Simulation summary

1. LuMoN3 (space group Cmcm): PET-OMAD-S (machine-learned potential) shear modulus (Hill average) 54.28 GPa, Young's modulus (Hill average) 144.4 GPa, Poisson's ratio (Hill average) 0.330, longitudinal speed of sound in a polycrystal 5.127 km/s, transverse speed of sound in a polycrystal 2.580 km/s, elastic Debye temperature 368.8 K
2. Zr2PdPt3Al2 (space group P3m1): MACE-MPA-0 (machine-learned potential) shear modulus (Hill average) 65.77 GPa, Young's modulus (Hill average) 175.2 GPa, elastic constant C11 252.6 GPa, elastic constant C12 141.0 GPa, elastic constant C13 108.2 GPa, elastic constant C33 348.5 GPa
3. TaTiSi (space group Fmmm): PET-OMat-S (machine-learned potential) shear modulus (Hill average) 99.44 GPa, Young's modulus (Hill average) 250.1 GPa, Poisson's ratio (Hill average) 0.258, longitudinal speed of sound in a polycrystal 5.838 km/s, transverse speed of sound in a polycrystal 3.336 km/s, elastic Debye temperature 438.8 K
4. Mg4AsSe2Cl (space group I4/mmm): PET-OMAD-S (machine-learned potential) shear modulus (Hill average) 33.85 GPa, Young's modulus (Hill average) 83.83 GPa, elastic constant C11 117.1 GPa, elastic constant C12 39.66 GPa, elastic constant C13 30.88 GPa, elastic constant C33 65.46 GPa
5. Ba2SrSeO6 (space group Fm-3m): PET-OMAD-S (machine-learned potential) shear modulus (Hill average) 56.46 GPa, Young's modulus (Hill average) 145.2 GPa, Poisson's ratio (Hill average) 0.285, longitudinal speed of sound in a polycrystal 5.529 km/s, transverse speed of sound in a polycrystal 3.030 km/s, elastic Debye temperature 412.4 K
6. Pb7S2SeTe4 (space group R3m): PET-MAD-S 1.6 (machine-learned potential) shear modulus (Hill average) 22.75 GPa, Young's modulus (Hill average) 58.28 GPa, elastic constant C11 72.92 GPa, elastic constant C12 24.95 GPa, elastic constant C13 35.05 GPa, elastic constant C33 63.06 GPa
7. MgHe2TiF6 (space group Fm-3m): SevenNet-l3i5 (machine-learned potential) shear modulus (Hill average) 38.85 GPa, Young's modulus (Hill average) 102.7 GPa, elastic constant C11 211.4 GPa, elastic constant C12 38.38 GPa, elastic constant C44 21.20 GPa, Poisson's ratio (Hill average) 0.322
8. Sr2NF (space group R-3m): DFT (LDA) shear modulus (Hill average) 41.51 GPa, Young's modulus (Hill average) 103.9 GPa, elastic constant C11 143.4 GPa, elastic constant C12 41.81 GPa, elastic constant C13 42.26 GPa